Simulation summary

Cu2MgSnSe4 (Pmn21) was studied in r2SCAN, where its Pugh's ductility index (B/G) equals 2.69, its longitudinal speed of sound equals 4.17 km s⁻¹, its transverse sound velocity equals 2.08 km s⁻¹, its mean acoustic wave velocity equals 2.33 km s⁻¹, its Debye temperature equals 240 K and its κ_min equals 0.56 W m⁻¹ K⁻¹.
Ca3Ni8In4 (P63mc) was studied in r2SCAN (remark: metallic, and in good metals electrons carry most of the heat), where its Pugh's ductility index (B/G) equals 2.41, its longitudinal speed of sound equals 4.57 km s⁻¹, its transverse sound velocity equals 2.36 km s⁻¹, its mean acoustic wave velocity equals 2.65 km s⁻¹, its Debye temperature equals 306 K and its κ_min equals 0.78 W m⁻¹ K⁻¹.
SmPt4In (F-43m) was studied in r2SCAN (remark: metallic, and in good metals electrons carry most of the heat), where its Pugh's ductility index (B/G) equals 3.07, its longitudinal speed of sound equals 4.00 km s⁻¹, its transverse sound velocity equals 1.90 km s⁻¹, its mean acoustic wave velocity equals 2.14 km s⁻¹, its Debye temperature equals 241 K and its κ_min equals 0.62 W m⁻¹ K⁻¹.
Within r²SCAN+rVV10, AuAlTe (C2/m) (remark: metallic, and in good metals electrons carry most of the heat) is found to have a Pugh's ductility index (B/G) of 1.69, a longitudinal speed of sound of 2.69 km s⁻¹, a transverse sound velocity of 1.55 km s⁻¹, a mean acoustic wave velocity of 1.72 km s⁻¹, a Debye temperature of 177 K and a κ_min of 0.38 W m⁻¹ K⁻¹.
Within r2SCAN, GdCo4B4 (P42/nmc) (remark: metallic, and in good metals electrons carry most of the heat) is found to have a Pugh's ductility index (B/G) of 2.08, a longitudinal speed of sound of 6.84 km s⁻¹, a transverse sound velocity of 3.70 km s⁻¹, a mean acoustic wave velocity of 4.13 km s⁻¹, a Debye temperature of 577 K and a κ_min of 1.7 W m⁻¹ K⁻¹.
Within r2SCAN, Cu3GeSeS3 (Cm) (remark: metallic, and in good metals electrons carry most of the heat) is found to have a Pugh's ductility index (B/G) of 2.61, a longitudinal speed of sound of 5.07 km s⁻¹, a transverse sound velocity of 2.55 km s⁻¹, a mean acoustic wave velocity of 2.86 km s⁻¹, a Debye temperature of 321 K and a κ_min of 0.80 W m⁻¹ K⁻¹.
Within r²SCAN+rVV10, SrCaRhZn (R3m) (remark: metallic, and in good metals electrons carry most of the heat) is found to have a Pugh's ductility index (B/G) of 2.62, a longitudinal speed of sound of 3.30 km s⁻¹, a transverse sound velocity of 1.66 km s⁻¹, a mean acoustic wave velocity of 1.86 km s⁻¹, a Debye temperature of 179 K and a κ_min of 0.39 W m⁻¹ K⁻¹.
Within r2SCAN, BaNi4Sn12 (Im-3) (remark: metallic, and in good metals electrons carry most of the heat) is found to have a Pugh's ductility index (B/G) of 2.83, a longitudinal speed of sound of 3.78 km s⁻¹, a transverse sound velocity of 1.85 km s⁻¹, a mean acoustic wave velocity of 2.08 km s⁻¹, a Debye temperature of 217 K and a κ_min of 0.51 W m⁻¹ K⁻¹.